{"formula": "interstitial hydrogen just below the iridium (111) surface", "case": "1.7 H atoms/nm², lowest-energy site 2.15–4.3 Å below the surface", "xc": "rev-vdW-DF2", "h_H above the clean-surface top atomic plane [Å]": -3.50, "shortest d(H–Ir) [Å]": 1.86, "partial charge on H from Bader analysis [e]": -0.01}
{"formula": "interstitial hydrogen just below the tungsten (110) surface", "case": "1.8 H nm⁻², minimum-energy subsurface site no deeper than 2.15 Å", "xc": "rev-vdW-DF2", "h_H above the clean-surface top atomic plane [Å]": -0.96, "shortest d(H–W) [Å]": 1.81, "partial charge on H from Bader analysis [e]": -0.47}